{"formula": "tetradymite-type Bi2Te2Se", "case": "+3.6% [11-20]/[1-100] shear strain", "xc": "DFT-LDA", "energy relative to the unstrained structure [meV/atom]": 3.815, "shear stress σs [GPa]": 1.100}
{"formula": "hexagonal close-packed Ti", "case": "+1% equibiaxial strain in (10-10)", "xc": "PET-OMAD-S (machine-learned potential)", "energy relative to the unstrained structure [meV/atom]": 1.794, "mean in-plane stress (negative in compression) [GPa]": 1.863}
{"formula": "villiaumite (NaF)", "case": "-3% equibiaxial strain in (111)", "xc": "r²SCAN", "energy relative to the unstrained structure [meV/atom]": 7.190, "mean in-plane stress (negative in compression) [GPa]": -3.370}
{"formula": "Ba2Cu2Cd2S5", "sg": "C2/m", "case": "under uniaxial strain of -1% in the [001] direction", "xc": "r2SCAN+rVV10", "energy relative to the unstrained structure [meV/atom]": 0.524, "uniaxial stress (tension positive) [GPa]": -0.752}
{"formula": "SiO2", "sg": "Ibam", "case": "-1.2% equibiaxial strain in (010)", "xc": "PET-OMat-S (machine-learned potential)", "energy relative to the unstrained structure [meV/atom]": 0.966, "mean in-plane stress (negative in compression) [GPa]": -0.951}
{"formula": "2H-ScCuO2", "case": "+1.12% [0001]/[11-20] shear strain", "xc": "r²SCAN", "energy relative to the unstrained structure [meV/atom]": 0.110, "shear stress σs [GPa]": 0.229}
{"formula": "NiSi2", "sg": "Fm-3m", "case": "+1% equibiaxial strain in (001)", "xc": "MACE-MPA-0 (machine-learned potential)", "energy relative to the unstrained structure [meV/atom]": 1.537, "mean in-plane stress (negative in compression) [GPa]": 1.811}
{"formula": "Ba2LaRuO6", "sg": "R-3", "case": "+1.5% biaxial (0001) strain at constant perpendicular cell length", "xc": "SevenNet-0 (machine-learned potential)", "remark": "not the ground state", "energy relative to the unstrained structure [meV/atom]": 5.778, "mean in-plane stress (negative in compression) [GPa]": 3.690}